| Crystal | Symmetry | Functional | Result |
|---|---|---|---|
| Ga3AlN2P2 | Amm2, no. 38 | HISS | calculated band gap E_g 0.85 eV |
| TiWC2 | R3m | r2SCAN+rVV10 | cell volume per atom 10.2 Å3/atom |